{"compound": "Zr₆NiGa₂", "space_group": "P6̄2m", "system": "element: Zr, temperature: 1200, vacancies: 2", "method": "PET-OMat, by classical dynamics", "activation energy of Zr's diffusion with 2% of its sites empty, in dynamics under a universal potential [eV]": 1.10}